| Formula | System | Functional | Total mass-weighted distortion ΔQ (-1/-2) [amu^½ Å] | Largest single-atom relaxation between charge states -1 and -2 [angstrom] |
|---|---|---|---|---|
| GaN | vacancy–Al complex (V_Ga–Al_Ga), spin state with total moment 2 μB for defect charge -1 and 1 μB for defect charge -2 | DD-r²SCAN | 1.63 | 0.10 |
| monoclinic HfO2 | H–W complex (H_i–W_Hf), overall spin moment 2 μB when the defect charge is -1, 1 μB when it is -2, metastable arrangement when it is -1 | HISS | 5.64 | 0.56 |